amorphous In-Ga-Zn oxide (In:Ga:Zn = 1:3:2), O atom (bonded to 1 In, 1 Ga and 1 Zn; 1.84 Å from the defect) at interstitial H (charge -1; as a hydroxyl; nearest metals Zn at 2.3 Å, Zn at 2.4 Å, Ga at 2.6 Å, In at 2.6 Å and In at 3.0 Å) | r2SCAN (remark: not checked against measurements; a learned potential made the glass; metals trap two of the electrons, and in HSE06 such forms are almost never as stable as charge +1; without the cell's charged background, about 0.2 eV higher per unit of positive charge; with the core hole its sign may differ) | initial-state chemical shift of the O 1s binding energy from its mean in the defect-free film: -0.46 eV | O 1s binding energy shift without final-state effects, relative to the same atom in the absence of the defect: 0.09 eV
outward diffusion of H at the Si-terminated C49-TiSi₂(021) surface, axes a < c < b, the most weakly bound atom of an adsorbed layer of 9.8 H atoms/nm² (8 per cell), with the others left on the surface, from its most stable site up to 2.37 Å deep to that on the surface | r²SCAN+rVV10 on rescaled rev-vdW-DF2 geometries (remark: not checked against measurements; the real surface would probably be partly covered by its own adatoms; metastable, as a structure with another adatom moved lies lower; not the effective barrier, as the route passes a lower minimum that would trap the atom) | saddle-point energy relative to the initial site, ZPE not included: 0.06 eV
clean (1̄11) face of HfO₂ in the monoclinic phase, F atom (in F4W; bonded to W; F-W 1.84 Å) of the adsorbed product of the step WF5* → WF4* + F* (earlier: WF6 dissociates at its bond to F), adsorbed at an areal density of 0.76/nm² | HSE06 ΔSCF on r²SCAN+rVV10 geometries (remark: not checked against measurements; the product may have lower forms) | F 1s binding energy shift relative to F bonded to W in gas-phase WF₆: -2.36 eV
rock-salt MgO with 2 Zr for Mg and 4 Li for Mg in 16 formula units, lowest arrangement found, stress-free, space group C2/m | DD-PBE0 on r²SCAN+rVV10 geometries (remark: not checked against measurements) | calculated electronic band gap: 7.29 eV